{"formula": "CoAsP", "sg": "P2_1, no. 4", "xc": "DFT-PBEsol", "m_h* (harmonic average over directions) [m0]": 0.614}
{"formula": "MgZnBr4", "sg": "C2/m", "xc": "PBEsol+D3(BJ)", "remark": "doubtful", "m_h* (harmonic average over directions) [m0]": 1.056}
{"formula": "SnGeSi6O16", "sg": "C2, no. 5", "xc": "DFT-r2SCAN", "remark": "doubtful", "m_h* (harmonic average over directions) [m0]": 3.362}
{"formula": "NaLiH4O2Cl2", "sg": "Cmcm, no. 63", "xc": "DFT-PBE", "remark": "doubtful", "m_h* (harmonic average over directions) [m0]": 2.175}
{"formula": "SnBiSbTe4", "sg": "C2/m, no. 12", "xc": "DFT-PBE", "m_h* (harmonic average over directions) [m0]": 0.140}
{"formula": "ZrGeSi4N8", "sg": "Pm, no. 6", "xc": "GLLB-SC", "m_h* (harmonic average over directions) [m0]": 1.584}
{"formula": "RbKAl2F8", "sg": "Cmmm", "xc": "DFT (LDA)", "remark": "doubtful", "m_h* (harmonic average over directions) [m0]": 3.247}
{"formula": "orthorhombic GeS", "sg": "Pnma, no. 62", "case": "nanosheet, number of layers: 2", "xc": "DFT-PBE", "m_h* (harmonic average over directions) [m0]": 1.485}